Calculations on an orthorhombic Ag3BrI2(010) slab (Imm2) (13.5 Å thick film) with HSE06 yield a theoretical minimum direct band gap of 2.664 eV.

With vdW-DF, we obtain for a tetragonal Au2Ba(110) slab (I41/amd) (4.7 Å thick film) a work function of 2.2 eV.

With r²SCAN+rVV10, we obtain for a lanthanum dopant on an yttrium site (La(Y)) in CaCu5-type Fe5Y (1 out of 6) an electronic DOS in a window of about ±0.4 eV centered on the Fermi energy of 0.784 states/eV per atom, a spin polarization ratio near the Fermi energy of -63.40 %, a total magnetization of the cell of 73.18 μB and a largest local spin magnetic moment μ_spin of 2.812 μB.

Calculations on In substituting for Ga (site 8 of 8) in Ga2AsSb (P1) (1 in 16) with SOGGA (remark: doubtful: it includes the strain energy of another functional's geometry) yield a substitution energy of 0.3 eV.